Calculated properties

KScZr2O6 (Amm2, no. 38) by DFT-r2SCAN => harmonic mean of the directional hole effective masses 1.808 mₑ
In2Ni2Ga2O9 (Pbam, no. 55) by PBE+U => unit-cell edge length a 7.516 Å, unit-cell parameter b 8.381 Å, lattice parameter c 6.612 Å